- CaMnSiO4F (space group P-1): r2SCAN maximum local moment m_max 3.35 μB, saturation magnetisation μ_0M_s 0.00 T, energy of the lowest non-ferromagnetic order relative to the ferromagnetic state -19.3 meV per magnetic atom